Formula  Case  Theory  Remark  Result
bare monoclinic-phase HfO2 (-111) substrate  I atom (in I3Si; bonded to Si, and to Hf of the surface; one of 2 alike) of reacted SiI4 (split into I3Si (on Hf and O) and I (on Hf)), coverage 0.76 × 10¹⁴ cm⁻²  PBEsol ΔSCF on r2SCAN+rVV10 geometries  not checked against measurements; other products may be lower  I 3d5/2 XPS chemical shift referenced to the I atom bonded to Si in the free SiI4 molecule -0.57 eV
the gas-phase abstraction Ti(CH3)2Cp2 + NH2 → Ti(CH2)(CH3)Cp2 + NH3  -  ωB97M-V//ωB97X-D3(BJ)  this method missed its lab check on transition metals' reaction enthalpies  reaction enthalpy ΔH_r (298 K) -42.5 kJ/mol; ΔG of reaction at 100 °C and 1 bar -44.7 kJ/mol; ΔG of reaction at 200 °C and 1 bar -45.3 kJ/mol; ΔG of reaction at 300 °C and 1 bar -46.0 kJ/mol; ΔG of reaction at 400 °C and 1 bar -46.6 kJ/mol
SiO2(101) (α-cristobalite, 4.9 single silanols/nm²)  reaction Ge-O-H* + AlMe3 → Ge-O-AlMe2* + CH4 (next cycle's ligand exchange; following O-H* + GeCl4 → O-GeCl3* + HCl and then O-GeCl3* + H2O → O-GeCl2(OH)* + HCl and then O-GeCl2(OH)* + H2O → O-GeCl(OH)2* + HCl and then O-GeCl(OH)2* + H2O → O-Ge(OH)3* + HCl; the grafted Ge is bonded to one O of the surface), calculated in a cell of 1.63 square nanometers  RPBE//r2SCAN+rVV10  not checked against measurements  reactant E_ad (negative for exothermic adsorption) -0.31 eV; E_rxn (non-interacting reactants to non-interacting products) -1.54 eV; energy of the separated products relative to the separated reactants for the best site identified -1.88 eV; reaction energy ΔE_r before product desorption, referenced to the separated reactants -1.33 eV; gaseous product desorption energy -0.22 eV
•N≡Si2Ga dangling bond with an added F, near the interface of Si3N4 on polar-face Al0.25Ga0.75N  d = 1.1 Å into a-Si3N4 from the metal-polar (0001) Al0.25Ga0.75N interface (#1)  HSE06  one site in one model  integrated spin density in charge state +1 1 μB; length of the shortest bond formed by the F atom, with N, charge state +1 1.454 Å; IAO partial charge on F (charge state +1) -0.23 e; largest Hirshfeld-projected spin on any one atom, an N atom, charge state +1 0.63 μB